Simulation summary

harmonic transition-state theory on optB88-vdW//rev-vdW-DF2 predicts that the reaction cyclo[CH2CH2CH2CH2CH2CH2]* → cyclo[CH2CH2CH2CH2CH2CH]* + H* on Ru(0001) (remark: the same calculation in rev-vdW-DF2 missed its lab check on barriers) has a log10 of the forward rate constant in s⁻¹ (200 °C) of 5.4, a log10 of the forward rate constant in s⁻¹ (300 °C) of 6.7, a log10 of the forward rate constant in s⁻¹ (400 °C) of 7.6, a log10 of the backward rate constant in s⁻¹ (300 °C, per site at unit coverages) of 6.9 and a log10 of the reaction probability per collision from the gas (300 °C) of -1.6. harmonic transition-state theory on optB88-vdW//rev-vdW-DF2 gives SiCH₃* → CH₃* + Si* on Mo(110) (remark: the same calculation in rev-vdW-DF2 missed its lab check on barriers) a log10 of the forward rate constant in s⁻¹ (200 °C) of -0.4, a log10 of the forward rate constant in s⁻¹ (300 °C) of 1.8, a log10 of the forward rate constant in s⁻¹ (400 °C) of 3.3 and a log10 of the backward rate constant in s⁻¹ (300 °C, per site at unit coverages) of 2.7.